PBE+D3(BJ) run on CsCl-type AgLi (Pm-3m) finished: elastic stiffness c44 = 37.77 GPa, polycrystalline Poisson's ratio ν (Hill average) = 0.353
PET-OMat-S (machine-learned potential) run on rhombohedral BiInAg4 (R3) finished: elastic stiffness c44 = 18.75 GPa, polycrystalline Poisson's ratio ν (Hill average) = 0.347, longitudinal wave speed cL in a polycrystal = 3.028 km/s, isotropic aggregate VS = 1.464 km/s, Debye temperature derived from elastic moduli = 176.1 K
rigid-ion Morse (force field) run on rhombohedral ordered MgSn0.5Ge0.5O3 (R3) finished: elastic stiffness c44 = 57.74 GPa, polycrystalline Poisson's ratio ν (Hill average) = 0.294, longitudinal wave speed cL in a polycrystal = 7.188 km/s, isotropic aggregate VS = 3.884 km/s, Debye temperature derived from elastic moduli = 586.5 K
DFT (PBEsol) run on trigonal AlGaInSb3 (P3m1) finished: elastic stiffness c44 = 20.12 GPa, polycrystalline Poisson's ratio ν (Hill average) = 0.282, empirically predicted hardness HV = 3.715 GPa, longitudinal wave speed cL in a polycrystal = 3.958 km/s, isotropic aggregate VS = 2.180 km/s, Debye temperature derived from elastic moduli = 230.7 K